formula & space group & system & theory & typical nearest-neighbor distance d(Ni–Ni) [Å] & typical separation of Ni from its nearest Ta neighbour [Å] & typical nearest-neighbor distance d(Ta–Ta) [Å] \\
\hline
elemental tantalum & Im$\bar{3}$m & random distribution of Ni on the Ta sublattice, 12.0 per 100 lattice sites & GGA-PBEsol & 3.15 & 2.68 & 2.76 \\